Computed values

* ordered Cd0.5Zn0.5O [P-4m2]: HSEsol calculated band gap 1.34 eV
* AlB5As6 [Amm2], under an applied pressure of 2 GPa: PBE+D3(BJ) volume 17.4 A^3/atom
* In2GaAlO6 [P-6m2], under an applied pressure of 9 GPa: DFT-PBE volume 11.1 A^3/atom
* MoZrS4 [Cmmm]: GFN1-xTB (tight binding) (remark: doubtful: it relaxed to a cell whose proportions differ from the given one's by over 8%) near-Fermi-level density of states (DOS, window half-width ≈ 0.2 eV) 1.380 states/eV per atom
* NbWMo2S8 [Pmm2]: optB88-vdW (remark: doubtful: it includes the strain energy of another functional's geometry) ΔEf -1.16 eV atom⁻¹
* Ni3SO6 [R3]: DFT-HSE06 (remark: not the ground state) calculated band gap 3.02 eV
* NaAgCl2 [P4/mmm]: DFT-PBEsol bulk modulus K 41 GPa
* IrNi3GeSi3 [Pm]: SevenNet-l3i5 (machine-learned potential) ΔEf -0.50 eV atom⁻¹
* ordered W0.5Mo0.5O3, 2D sheet, isotropic in-plane strain of +1.5%: DFT-r2SCAN (remark: doubtful) electron affinity χ 7.18 eV
* Li4TeSeO8 [Amm2], +1.5% biaxial strain in the (001) plane: DFT-PBEsol calculated band gap 2.49 eV
* PbHgTe2 [P3m1]: r2SCAN+rVV10 volume 40.1 A^3/atom
* FeCoB2 [Amm2], -1% uniaxial strain parallel to [100]: DFT-PBE total magnetic moment per atom 0.22 μ_B/atom
* Ta3Si4C5Ge2 [Cm]: rev-vdW-DF2 near-Fermi-level density of states (DOS, window half-width ≈ 0.4 eV) 0.307 states/eV per atom
* Li3NbS4 [P-43m], +1.5% biaxial strain in the (001) plane: DFT-PBEsol volume 27.9 A^3/atom
* ordered Cd0.5Zn0.5Te [P3m1], under an applied pressure of 6 GPa: DFT-PBE direction-averaged hole mass mh (harmonic mean) 0.231 m₀
* CSi7 [Cm], -0.75% (001) biaxial strain: Tersoff (force field) volume 16.9 A^3/atom
* ordered HgS0.5Te0.5 [P-4m2]: PET-OMat-S (machine-learned potential) bulk modulus K 41 GPa
* HgZnSeTe [R3m], on the lattice of CdZnSeTe: DFT (LDA) (remark: without LO-TO splitting) highest-frequency Γ mode without LO–TO splitting 220 cm-1
* BiAsS4 [I41/a]: SevenNet-l3i5 (machine-learned potential) elastic stiffness constant C44 5.92 GPa
* Nb4Cr4CN3 [Amm2], +4.5% shear strain between [100] and [010]: rSCAN near-Fermi-level density of states (DOS, window half-width ≈ 0.4 eV) 0.397 states/eV per atom, ΔE vs. the undeformed cell 20.03 meV per atom, shearing stress (τ) 12.47 GPa
* Mg2PCl [R3m]: DFT-PBE bulk modulus K 27 GPa
* HgNi2As2O8 [Fddd]: PBE+U calculated k-mesh bandgap (can be wider than the actual bandgap, values under 0.1 eV given as 0) 1.22 eV
* Cu6SnGe [Pmm2], +1.6% uniaxial strain along [010]: DFT-PBE near-Fermi-level density of states (DOS, window half-width ≈ 0.2 eV) 0.262 states/eV per atom, ΔE vs. the undeformed cell 0.722 meV per atom, stress along the uniaxial loading direction (positive for tension) 1.021 GPa
* Ti5Ga4 [P63/mcm], (0001) in-plane biaxial strain of -2.4%, no out-of-plane cell relaxation: DFT-r2SCAN average nearest-neighbor distance ⟨dNN⟩ 2.599 Å, minimum first-shell distance around Ga 2.569 Å, first-shell Ga bond distance (max.) 2.778 Å
* LaLuAl2O6 [I-42m]: r2SCAN+rVV10 effective mass of electrons 0.69 m₀
* Ca4Bi2O [I4/mmm], -1.5% uniaxial strain parallel to [001]: DFT-PBEsol (remark: without LO-TO splitting) highest-frequency Γ mode without LO–TO splitting 314 cm-1
* BaCdPF [P4/nmm], +4.5% biaxial strain in the (001) plane, other dimensions held: GLLB-SC calculated band gap 1.65 eV
* MoRuN2 [P3m1]: DFT-PBE near-Fermi-level density of states (DOS, window half-width ≈ 0.2 eV) 0.604 states/eV per atom
* Hf3PtS8 [P2/m]: SevenNet-l3i5+D3(BJ) (machine-learned potential) lowest optical phonon frequency at Γ (imaginary shown as negative) 32.82 cm-1
* ordered Mg0.4Zn0.6O [Imm2], +1% uniaxial strain parallel to [100]: DFT-PBEsol direction-averaged hole mass mh (harmonic mean) 1.226 m₀, ΔE vs. the undeformed cell 0.391 meV per atom, stress along the uniaxial loading direction (positive for tension) 1.121 GPa
* PbZnSSe [R3m]: GLLB-SC direction-averaged hole mass mh (harmonic mean) 0.740 m₀
* HfTiNbN3 [P3m1], -2.4% (0001) biaxial strain: optB88-vdW near-Fermi-level density of states (DOS, window half-width ≈ 0.2 eV) 0.404 states/eV per atom, ΔE vs. the undeformed cell 16.62 meV per atom, half-trace of the in-plane stress tensor (compression negative) -10.22 GPa